Calculated properties

Crystal & Case & Functional & Intrinsic atomic orbital charge on the central Mo [e] & Intrinsic atomic orbital charge on the leaving O [e] \\
\hline
2nd TS of Mo-O scission in MoO$_{3}$ wet etching (etchant HF, water solvent, cluster model MoO$_{2}$(OH)-OMoO$_{2}$OH) & no further explicit waters, etchant at 1 mol/L, a path on which the metal first binds the new group; at this point: Mo-O breaks & ωB97M-V/SMD//B3LYP-D4 & 2.03 & -0.63 \\